Calculated properties

Formula  Symmetry  Case  Method  Remark  Result
orthorhombic Ni2Si (nickel silicide)  Pnma  freestanding 1.05 nm (001) film, 18 atomic layers, both faces Ni-terminated and cut 0.64 Å above the next Si layer, 300 K, current along [100]  PBEsol on rescaled r2SCAN geometries  not checked against measurements  ballistic conductance per unit width 5.84 G₀/nm; Sharvin conductance per unit area 0.431 ×10¹⁵ S/m²; Sharvin conductance per unit area relative to the bulk value 0.628; ratio of electrical conductivity to that of the bulk for a common constant relaxation time 0.469
cubic intermetallic OsAl  Pm-3m  freestanding 0.78 nm (111) film, 9 atomic layers, both faces Al-terminated, 300 K, current along [10-1]  RPBE on rescaled r2SCAN geometries  not checked against measurements  ballistic conductance per width G/W at -0.2 eV relative to the Fermi level 8.53 G₀/nm; ballistic conductance per width G/W at -0.1 eV relative to the Fermi level 6.79 G₀/nm; ballistic conductance per width G/W at +0.1 eV relative to the Fermi level 7.74 G₀/nm; ballistic conductance per width G/W at +0.2 eV relative to the Fermi level 7.25 G₀/nm
cubic Ni  Fm-3m  freestanding 0.8 nm (111) film, 4 atomic layers, 300 K, current along [1-21]  r2SCAN on rescaled PBEsol geometries  not checked against measurements  ballistic conductance per unit width 15.1 G₀/nm; Sharvin conductance per unit area 1.46 ×10¹⁵ S/m²; Sharvin conductance per unit area relative to the bulk value 0.869; ratio of electrical conductivity to that of the bulk for a common constant relaxation time 0.969; majority-spin fraction of the ballistic conductance 37 %
cubic HfN (hafnium nitride)  Fm-3m  freestanding 1.75 nm (110) film, 11 atomic layers, 300 K, current along [1-10]  RPBE on rescaled r2SCAN geometries  not checked against measurements  ballistic conductance per unit width 19.3 G₀/nm; Sharvin conductance per unit area 0.845 ×10¹⁵ S/m²; Sharvin conductance per unit area relative to the bulk value 0.747; ratio of electrical conductivity to that of the bulk for a common constant relaxation time 0.506; majority-spin fraction of the ballistic conductance 54 %
orthorhombic TiSi2 (titanium silicide)  Fddd  freestanding 0.87 nm (111) film, with a the shortest axis and c the longest, 14 atomic layers, both faces Si-terminated and cut 0.28 Å above the next Si layer, with 4.4 F atoms/nm² adsorbed in an ordered layer on the top face, 300 K, current along [1-10]  PBEsol on rescaled r2SCAN geometries  not checked against measurements  ballistic conductance per width G/W at -0.2 eV relative to the Fermi level 3.57 G₀/nm; ballistic conductance per width G/W at -0.1 eV relative to the Fermi level 3.90 G₀/nm; ballistic conductance per width G/W at +0.1 eV relative to the Fermi level 3.62 G₀/nm; ballistic conductance per width G/W at +0.2 eV relative to the Fermi level 2.86 G₀/nm
hexagonal Os  P63/mmc  freestanding 1.08 nm (0001) film, 5 atomic layers, with 7.7 F atoms/nm² adsorbed in an ordered layer on the top face, 300 K, current along [11-20]  r2SCAN  not checked against measurements  ballistic conductance per unit width 15.2 G₀/nm; Sharvin conductance per unit area 1.09 ×10¹⁵ S/m²; Sharvin conductance per unit area relative to the bulk value 0.927; ratio of electrical conductivity to that of the bulk for a common constant relaxation time 0.670; ballistic conductance ratio G/G_clean (same crystallographic direction) 0.693
cubic TaN (tantalum nitride)  Fm-3m  freestanding 0.78 nm (110) film, 5 atomic layers, 300 K, current along [001]  PBEsol on rescaled r2SCAN geometries  not checked against measurements  ballistic conductance per width G/W at -0.2 eV relative to the Fermi level 9.25 G₀/nm; ballistic conductance per width G/W at -0.1 eV relative to the Fermi level 8.14 G₀/nm; ballistic conductance per width G/W at +0.1 eV relative to the Fermi level 7.65 G₀/nm; ballistic conductance per width G/W at +0.2 eV relative to the Fermi level 7.57 G₀/nm
trigonal intermetallic Pt2Al3  P-3m1  freestanding 1.04 nm (0001) film, 10 atomic layers, both faces Al-terminated and cut 0.97 Å above the next Pt layer, 300 K, current along [11-20]  RPBE on rescaled r2SCAN geometries  not checked against measurements  ballistic conductance per unit width 6.10 G₀/nm; Sharvin conductance per unit area 0.449 ×10¹⁵ S/m²; Sharvin conductance per unit area relative to the bulk value 0.949; ratio of electrical conductivity to that of the bulk for a common constant relaxation time 0.931
hexagonal VSi2 (vanadium silicide)  P6222  freestanding 1.05 nm (0001) film, 5 atomic layers, 300 K, current along [11-20]  RPBE on rescaled r2SCAN geometries  not checked against measurements  ballistic conductance per width G/W at -0.2 eV relative to the Fermi level 4.49 G₀/nm; ballistic conductance per width G/W at -0.1 eV relative to the Fermi level 3.87 G₀/nm; ballistic conductance per width G/W at +0.1 eV relative to the Fermi level 4.72 G₀/nm; ballistic conductance per width G/W at +0.2 eV relative to the Fermi level 5.41 G₀/nm
tetragonal W2N (tungsten nitride)  I41/amd  freestanding 0.21 nm (100) film, 1 atomic layer, 300 K, current along [010]  RPBE on rescaled r2SCAN geometries  not checked against measurements  ballistic conductance per width G/W at -0.2 eV relative to the Fermi level 2.11 G₀/nm; ballistic conductance per width G/W at -0.1 eV relative to the Fermi level 1.98 G₀/nm; ballistic conductance per width G/W at +0.1 eV relative to the Fermi level 2.22 G₀/nm; ballistic conductance per width G/W at +0.2 eV relative to the Fermi level 1.87 G₀/nm
cubic intermetallic Nb3Al  Pm-3n  freestanding 0.49 nm (111) film, 7 atomic layers, both faces Al-terminated, 300 K, current along [1-21]  r2SCAN  not checked against measurements  ballistic conductance per width G/W at -0.2 eV relative to the Fermi level 4.26 G₀/nm; ballistic conductance per width G/W at -0.1 eV relative to the Fermi level 3.85 G₀/nm; ballistic conductance per width G/W at +0.1 eV relative to the Fermi level 2.04 G₀/nm; ballistic conductance per width G/W at +0.2 eV relative to the Fermi level 2.35 G₀/nm
cubic intermetallic AuAl2  Fm-3m  freestanding 1.7 nm (110) film, 8 atomic layers, 300 K, current along [001]  r2SCAN  not checked against measurements  ballistic conductance per width G/W at -0.2 eV relative to the Fermi level 13.8 G₀/nm; ballistic conductance per width G/W at -0.1 eV relative to the Fermi level 13.9 G₀/nm; ballistic conductance per width G/W at +0.1 eV relative to the Fermi level 13.7 G₀/nm; ballistic conductance per width G/W at +0.2 eV relative to the Fermi level 12.9 G₀/nm
cubic OsSi (osmium silicide)  Pm-3m  freestanding 1.25 nm (110) film, 6 atomic layers, 300 K, current along [1-10]  RPBE on rescaled r2SCAN geometries  not checked against measurements  ballistic conductance per width G/W at -0.2 eV relative to the Fermi level 9.50 G₀/nm; ballistic conductance per width G/W at -0.1 eV relative to the Fermi level 8.22 G₀/nm; ballistic conductance per width G/W at +0.1 eV relative to the Fermi level 6.10 G₀/nm; ballistic conductance per width G/W at +0.2 eV relative to the Fermi level 5.37 G₀/nm
tetragonal Mo2N (molybdenum nitride)  I41/amd  freestanding 1.19 nm (001) film, 18 atomic layers, 300 K, current along the less conductive in-plane <100> axis  r2SCAN  not checked against measurements  ballistic conductance per width G/W at -0.2 eV relative to the Fermi level 9.01 G₀/nm; ballistic conductance per width G/W at -0.1 eV relative to the Fermi level 7.78 G₀/nm; ballistic conductance per width G/W at +0.1 eV relative to the Fermi level 5.90 G₀/nm; ballistic conductance per width G/W at +0.2 eV relative to the Fermi level 6.64 G₀/nm
CoSi2  Fm-3m  free-standing 1.13 nm thick (110) film, 6 atomic layers, with 5 N atoms/nm² adsorbed in an ordered layer on the top face, 300 K, current along [1-10]  PBEsol on rescaled r2SCAN geometries  not checked against measurements  ballistic conductance per unit width 7.19 G₀/nm; Sharvin conductance per unit area 0.494 ×10¹⁵ S/m²; Sharvin conductance per unit area relative to the bulk value 0.615; ratio of electrical conductivity to that of the bulk for a common constant relaxation time 0.371; ballistic conductance ratio G/G_clean (same crystallographic direction) 0.756
tetragonal intermetallic Al3Hf  I4/mmm  freestanding 1.17 nm (112) film, D022 structure, 5 atomic layers, 300 K, current along [11-1]  r2SCAN  not checked against measurements  ballistic conductance per width G/W at -0.2 eV relative to the Fermi level 5.62 G₀/nm; ballistic conductance per width G/W at -0.1 eV relative to the Fermi level 5.43 G₀/nm; ballistic conductance per width G/W at +0.1 eV relative to the Fermi level 6.99 G₀/nm; ballistic conductance per width G/W at +0.2 eV relative to the Fermi level 6.82 G₀/nm
tetragonal TaP (tantalum phosphide)  I41md  freestanding 1.14 nm (001) film, 8 atomic layers, unlike faces with the top one Ta-terminated, with 9 H atoms/nm² adsorbed in an ordered layer on the top face, 300 K, current along the more conductive in-plane <100> axis  PBEsol + non-self-consistent spin-orbit coupling on rescaled r2SCAN geometries  not checked against measurements  ballistic conductance per unit width 6.65 G₀/nm; Sharvin conductance per unit area 0.455 ×10¹⁵ S/m²; Sharvin conductance per unit area relative to the bulk value 12.7; ratio of electrical conductivity to that of the bulk for a common constant relaxation time 10.9
Re  P63/mmc  free-standing 1.19 nm thick (10-10) film, 10 atomic layers, both faces Re-terminated and cut 0.80 Å above the next layer, 300 K, current along [1-210]  PBEsol on rescaled r2SCAN geometries  not checked against measurements  ballistic conductance per unit width 17.6 G₀/nm; Sharvin conductance per unit area 1.15 ×10¹⁵ S/m²; Sharvin conductance per unit area relative to the bulk value 0.992; ratio of electrical conductivity to that of the bulk for a common constant relaxation time 0.831
tetragonal intermetallic CuAl2  I4/mcm  freestanding 3.11 nm (110) film, 29 atomic layers, both faces Al-terminated and cut 1.35 Å above the next Al layer, with 4.9 F atoms/nm² adsorbed in an ordered layer on the top face, 300 K, current along [1-1-1]  PBEsol on rescaled r2SCAN geometries  not checked against measurements  ballistic conductance per unit width 27.9 G₀/nm; Sharvin conductance per unit area 0.694 ×10¹⁵ S/m²; Sharvin conductance per unit area relative to the bulk value 0.706; ratio of electrical conductivity to that of the bulk for a common constant relaxation time 0.561; ballistic conductance ratio G/G_clean (same crystallographic direction) 0.848
tetragonal WSi2 (tungsten silicide)  I4/mmm  freestanding 3.12 nm (001) film, 24 atomic layers, both faces Si-terminated and cut 1.29 Å above the next W layer, 300 K, current along [010]  RPBE on rescaled r2SCAN geometries  not checked against measurements  ballistic conductance per width G/W at -0.2 eV relative to the Fermi level 11.9 G₀/nm; ballistic conductance per width G/W at -0.1 eV relative to the Fermi level 9.88 G₀/nm; ballistic conductance per width G/W at +0.1 eV relative to the Fermi level 9.08 G₀/nm; ballistic conductance per width G/W at +0.2 eV relative to the Fermi level 10.8 G₀/nm
TaSi2  P6222  free-standing 0.78 nm thick (10-10) film, 11 atomic layers, both faces Si-terminated and cut 0.66 Å above the next Si layer, 300 K, current along [0001]  PBEsol + non-self-consistent spin-orbit coupling on rescaled r2SCAN geometries  not checked against measurements  ballistic conductance per width G/W at -0.2 eV relative to the Fermi level 4.41 G₀/nm; ballistic conductance per width G/W at -0.1 eV relative to the Fermi level 3.75 G₀/nm; ballistic conductance per width G/W at +0.1 eV relative to the Fermi level 3.72 G₀/nm; ballistic conductance per width G/W at +0.2 eV relative to the Fermi level 3.18 G₀/nm
trigonal intermetallic Cu2Al3  P-3m1  freestanding 2 nm (0001) film, 20 atomic layers, both faces Al-terminated and cut 0.95 Å above the next Cu layer, 300 K, current along [11-20]  PBEsol on rescaled r2SCAN geometries  not checked against measurements; run without spin, though it may be magnetic  ballistic conductance per unit width 15.8 G₀/nm; Sharvin conductance per unit area 0.614 ×10¹⁵ S/m²; Sharvin conductance per unit area relative to the bulk value 1.06; ratio of electrical conductivity to that of the bulk for a common constant relaxation time 0.888
tetragonal intermetallic Al3Zr  I4/mmm  freestanding 3.66 nm (001) film, D023 structure, 25 atomic layers, both faces Al-terminated and cut 2.14 Å above the next Al/Zr layer, 300 K, current along [110]  PBEsol on rescaled r2SCAN geometries  not checked against measurements  ballistic conductance per unit width 21.1 G₀/nm; Sharvin conductance per unit area 0.448 ×10¹⁵ S/m²; Sharvin conductance per unit area relative to the bulk value 1.03; ratio of electrical conductivity to that of the bulk for a common constant relaxation time 0.950
orthorhombic PdSi (palladium silicide)  Pnma  freestanding 1.38 nm (010) film, 8 atomic layers, 300 K, current along [100]  PBEsol on rescaled r2SCAN geometries  not checked against measurements  ballistic conductance per width G/W at -0.2 eV relative to the Fermi level 7.63 G₀/nm; ballistic conductance per width G/W at -0.1 eV relative to the Fermi level 8.34 G₀/nm; ballistic conductance per width G/W at +0.1 eV relative to the Fermi level 8.53 G₀/nm; ballistic conductance per width G/W at +0.2 eV relative to the Fermi level 9.28 G₀/nm
tetragonal intermetallic Os2Al3  I4/mmm  freestanding 0.36 nm (101) film, 6 atomic layers, both faces Al-terminated and cut 0.59 Å above the next Al layer, 300 K, current along [010]  r2SCAN  not checked against measurements  ballistic conductance per width G/W at -0.2 eV relative to the Fermi level 1.72 G₀/nm; ballistic conductance per width G/W at -0.1 eV relative to the Fermi level 2.62 G₀/nm; ballistic conductance per width G/W at +0.1 eV relative to the Fermi level 2.28 G₀/nm; ballistic conductance per width G/W at +0.2 eV relative to the Fermi level 1.52 G₀/nm
tetragonal MoSi2 (molybdenum silicide)  I4/mmm  freestanding 1.13 nm (110) film, 5 atomic layers, with 5.6 Cl atoms/nm² adsorbed in an ordered layer on the top face, 300 K, current along [1-1-1]  PBEsol on rescaled r2SCAN geometries  not checked against measurements  ballistic conductance per width G/W at -0.2 eV relative to the Fermi level 5.72 G₀/nm; ballistic conductance per width G/W at -0.1 eV relative to the Fermi level 5.39 G₀/nm; ballistic conductance per width G/W at +0.1 eV relative to the Fermi level 5.71 G₀/nm; ballistic conductance per width G/W at +0.2 eV relative to the Fermi level 5.28 G₀/nm
cubic intermetallic ScAl  Pm-3m  freestanding 0.95 nm (110) film, 4 atomic layers, 300 K, current along [1-10]  PBEsol on rescaled r2SCAN geometries  not checked against measurements  ballistic conductance per unit width 4.87 G₀/nm; Sharvin conductance per unit area 0.399 ×10¹⁵ S/m²; Sharvin conductance per unit area relative to the bulk value 1.05; ratio of electrical conductivity to that of the bulk for a common constant relaxation time 0.638
orthorhombic HfSi2 (hafnium silicide)  Cmcm  freestanding 0.83 nm (110) film, 14 atomic layers, both faces Si-terminated and cut 0.38 Å above the next Si layer, 300 K, current along [001]  PBEsol + non-self-consistent spin-orbit coupling on rescaled r2SCAN geometries  not checked against measurements  ballistic conductance per unit width 4.46 G₀/nm; Sharvin conductance per unit area 0.420 ×10¹⁵ S/m²; Sharvin conductance per unit area relative to the bulk value 1.01; ratio of electrical conductivity to that of the bulk for a common constant relaxation time 0.616
IrSi  Pnma  free-standing 1.94 nm thick (100) film, 21 atomic layers, both faces Si-terminated and cut 1.00 Å above the next Ir layer, 300 K, current along [010]  PBEsol + non-self-consistent spin-orbit coupling on rescaled r2SCAN geometries  not checked against measurements  ballistic conductance per width G/W at -0.2 eV relative to the Fermi level 11.9 G₀/nm; ballistic conductance per width G/W at -0.1 eV relative to the Fermi level 14.5 G₀/nm; ballistic conductance per width G/W at +0.1 eV relative to the Fermi level 14.7 G₀/nm; ballistic conductance per width G/W at +0.2 eV relative to the Fermi level 13.0 G₀/nm
cubic W  Im-3m  freestanding 1.12 nm (110) film, 5 atomic layers, with 7 H atoms/nm² adsorbed in an ordered layer on the top face, 300 K, current along [1-1-1]  PBEsol on rescaled r2SCAN geometries  not checked against measurements  ballistic conductance per unit width 15.8 G₀/nm; Sharvin conductance per unit area 1.10 ×10¹⁵ S/m²; Sharvin conductance per unit area relative to the bulk value 1.15; ratio of electrical conductivity to that of the bulk for a common constant relaxation time 0.772; ballistic conductance ratio G/G_clean (same crystallographic direction) 0.895
tetragonal Ta2Si (tantalum silicide)  I4/mcm  freestanding 0.39 nm (101) film, 6 atomic layers, both faces Ta-terminated and cut 0.34 Å above the next Si layer, 300 K, current along [1-1-1]  PBEsol + non-self-consistent spin-orbit coupling on rescaled r2SCAN geometries  not checked against measurements  ballistic conductance per unit width 2.28 G₀/nm; Sharvin conductance per unit area 0.454 ×10¹⁵ S/m²; Sharvin conductance per unit area relative to the bulk value 1.54; ratio of electrical conductivity to that of the bulk for a common constant relaxation time 1.14
hexagonal Ti  P63/mmc  freestanding 0.46 nm (0001) film, 2 atomic layers, 300 K, current along [1-100]  PBEsol on rescaled r2SCAN geometries  not checked against measurements  ballistic conductance per width G/W at -0.2 eV relative to the Fermi level 5.66 G₀/nm; ballistic conductance per width G/W at -0.1 eV relative to the Fermi level 7.03 G₀/nm; ballistic conductance per width G/W at +0.1 eV relative to the Fermi level 7.42 G₀/nm; ballistic conductance per width G/W at +0.2 eV relative to the Fermi level 6.58 G₀/nm